Calculated properties

We ran r²SCAN on Cr₂Ti₂CN₃ (space group No. 35) (+0.5% uniaxial deformation along [001]) and found that its V/N is 9.4 Å^3/atom.

When In₂ZrHf₃C₂ (space group No. 156) is calculated with GGA-PBEsol, the V/N is 17.4 Å^3/atom.